Computed values

formula & case & method & remark & result \\
\hline
3 H added to a Ga vacancy near the interface of a-Al$_2$O$_3$ deposited on a-InGaZnO$_4$ & 0.4 Å into the amorphous InGaZnO4 from interface 1 & DFT (r2SCAN) & one site in one model; a metastable level in HSE06; the same calculation in HSE06 missed its lab check & transition level above valence band of amorphous InGaZnO4 (+2/+1) 0.33 eV \\
V_O–N complex near the a-SiO$_2$/a-InGaZnO$_4$ interface & 2.2 Å into the amorphous InGaZnO4 from interface 1 & DFT (r2SCAN) & one site in one model; a metastable level in HSE06; the glass itself may hold the carrier; includes a wider rearrangement of the stack; the same calculation in HSE06 missed its lab check & transition level above valence band of amorphous InGaZnO4 (+2/+1) 1.45 eV; transition level above valence band of amorphous InGaZnO4 (+1/0) 0.44 eV \\
interstitial O near the interface of amorphous HfO2 on amorphous InGaZnO4 & 0.5 Å into the amorphous HfO2 from interface 1, bonded to 1 O + 1 Zn at charge +2, bonded to 1 Hf + 1 In + 1 Zn at charge -2 & TASK & one site in one model; one charge is only metastable; the glass itself may hold the carrier; a broken-symmetry spin state; its depth differs with its charge; the same calculation in HSE06 missed its lab check & transition level above valence band of amorphous InGaZnO4 (+2/+1) -0.22 eV \\